{"compound": "HfO2", "space_group": "Pca21", "system": "Y on Hf's site next to interstitial H, charge -1, spin 1/2, about C1 symmetry, nucleus: Y with 7 O at 2.19 to 2.36 Å and 1 H at 2.39 Å, part of the defect, 2.39 Å from the atom with the most spin", "method": "PBEsol on HSE06 geometries", "remark": "this charge is never the stable one; the electron may be partly the host's own", "net spin on the atom (in its Voronoi cell) [electrons]": -0.002}